Formula & Case & Method & d$_{NN}$(Ni–C) at q = +2 [Å] & off-center displacement of Ni (charge state +2) [Å] & d$_{NN}$(Ni–C) at q = +1 [Å] & off-center displacement of Ni (charge state +1) [Å] & d$_{NN}$(Ni–C) at q = 0 [Å] & off-center displacement of Ni (charge state 0) [Å] \\
\hline
diamond (C) & substitutional nickel dopant & DD-RSH-CAM & 1.76 & 0.03 & 1.75 & 0.08 & 1.76 & 0.04 \\